Within r2SCAN with HSE06 band edges, a C(O) center in cubic strontium titanate (remark: the host's gap is unsure) is found to have a (+4/-2) thermodynamic transition level above the valence band edge of 2.59 eV and a (+4/-2) thermodynamic transition level below the conduction band edge of 0.74 eV. Within HSE06, a double S vacancy on adjacent sites of the same plane in free-standing monolayer 1T-PtS₂ (remark: such values missed their lab check) is found to have a (+1/0) thermodynamic transition level above the valence band edge of 0.74 eV, a (+1/0) thermodynamic transition level below the conduction band edge of 1.95 eV, an ε(+1/0) vs. vacuum of -6.28 eV, a (0/-1) thermodynamic transition level above the valence band edge of 2.09 eV, a (0/-1) thermodynamic transition level below the conduction band edge of 0.60 eV and an ε(0/-1) vs. vacuum of -4.92 eV. Mg on Al's site next to O on N's site in wurtzite AlN (space group P63mc) (in its lowest form at each charge) was studied in DD-r2SCAN (remark: not checked against measurements), where its (+1/0) thermodynamic transition level above the valence band edge equals 0.57 eV, its pressure coefficient of the energy separation from the VBM up to the (+1/0) level equals -6 meV/GPa and its d[E_C − ε(+1/0)]/dP equals 50 meV/GPa. A Hg(Ga) center in monoclinic gallium oxide (6-fold O-coordinated Ga site, mean distance 2.00 Å, total magnetic moment 2 μB for q = +1 and 1 μB for q = 0) was studied in r2SCAN (remark: this method missed its lab check), where its (+1/0) thermodynamic transition level above the valence band edge equals 0.52 eV and its (+1/0) thermodynamic transition level below the conduction band edge equals 2.50 eV. Within rev-vdW-DF2, Mn interstitial within a freestanding 2H-WS₂ monolayer (remark: the same atoms are lower as another defect; such values missed their lab check) is found to have a (-1/-2) thermodynamic transition level above the valence band edge of 2.66 eV, a (-1/-2) thermodynamic transition level below the conduction band edge of -0.80 eV and an ε(-1/-2) vs. vacuum of -3.27 eV. A B(F) center in rhombohedral yttrium oxyfluoride (space group R-3m) was studied in r2SCAN with HSE06 band edges (remark: a charge may not be stable; an unsure finite-size correction; the carriers may be the host's own; the host's gap may be too narrow), where its (-3/-4) thermodynamic transition level above the valence band edge equals 6.34 eV and its (-3/-4) thermodynamic transition level below the conduction band edge equals 0.29 eV. A Taᵢ center in sinoite (disilicon dinitride oxide) was studied in DD-RSH-CAM (remark: a lower state may be missing; spin-orbit coupling matters here, and is left out; less sure for a partly filled d or f shell; the host's gap may be too wide; this method missed its lab check), where its (0/-1) thermodynamic transition level above the valence band edge equals 5.36 eV, its (0/-1) thermodynamic transition level below the conduction band edge equals 2.75 eV, its (-1/-2) thermodynamic transition level above the valence band edge equals 6.57 eV, its (-1/-2) thermodynamic transition level below the conduction band edge equals 1.53 eV, its (-2/-3) thermodynamic transition level above the valence band edge equals 7.38 eV and its (-2/-3) thermodynamic transition level below the conduction band edge equals 0.72 eV. Within HSE06, a Pd(Hf) center in orthorhombic hafnium oxide (space group Pca2₁) (remark: less sure for a partly filled d or f shell; the host's gap may be too narrow) is found to have a (+1/0) thermodynamic transition level above the valence band edge of 0.78 eV, a (+1/0) thermodynamic transition level below the conduction band edge of 5.29 eV, a (0/-1) thermodynamic transition level above the valence band edge of 1.96 eV, a (0/-1) thermodynamic transition level below the conduction band edge of 4.12 eV, a (-1/-2) thermodynamic transition level above the valence band edge of 2.83 eV and a (-1/-2) thermodynamic transition level below the conduction band edge of 3.25 eV.